Crystal  Symmetry  Method  Largest on-site spin moment [μB]  Maximum magnitude of the site-projected orbital moment [μB]
Cs7Fe4F15  P21/c  PBEsol+SOC  3.638  0.105